Boltzmann equation in r2SCAN gives Cu<sub>2</sub>TcBr<sub>6</sub> [P2<sub>1</sub>/c, No. 14] (temperature: 300) a mean relative phonon linewidth at 300 K (r2SCAN) of 5.6 % and a relative coherence contribution to the lattice thermal conductivity at 300 K (r2SCAN) of 14.69 %. Boltzmann equation in r2SCAN gives CaGd2Te4 [I-42d] (temperature: 300) a mean relative phonon linewidth at 300 K (r2SCAN) of 6.4 % and a relative coherence contribution to the lattice thermal conductivity at 300 K (r2SCAN) of 45.05 %. Boltzmann equation in r2SCAN predicts that sodium hexafluorochromate(III) [P2<sub>1</sub>/c, No. 14] has a mean relative phonon linewidth at 300 K (r2SCAN) of 9.5 %. Boltzmann equation in r2SCAN gives Hf<sub>7</sub>B<sub>6</sub>CN<sub>2</sub> [Cmmm, No. 65] a mean relative phonon linewidth at 300 K (r2SCAN) of 0.5 %. Boltzmann equation in r2SCAN predicts that orthorhombic CrVO4 [Cmcm] (temperature: 300) has a mean relative phonon linewidth at 300 K (r2SCAN) of 0.6 % and a r2SCAN BTE coherent share of κ<sub>lat</sub> at 300 K of 0.76 %. Boltzmann equation in r2SCAN predicts that ordered Hf<sub>0.875</sub>Ti<sub>0.125</sub>O<sub>2</sub> [P-1, No. 2] has a mean relative phonon linewidth at 300 K (r2SCAN) of 1.8 %. Boltzmann equation in r2SCAN gives GdV<sub>2</sub>O<sub>4</sub> [I4<sub>1</sub>/amd, No. 141] a mean relative phonon linewidth at 300 K (r2SCAN) of 1.4 %. Boltzmann equation in r2SCAN predicts that Sc<sub>3</sub>GeN<sub>2</sub> [P-3m1, No. 164] (temperature: 300) has a mean relative phonon linewidth at 300 K (r2SCAN) of 6.2 % and a r2SCAN BTE coherent share of κ<sub>lat</sub> at 300 K of 4.38 %.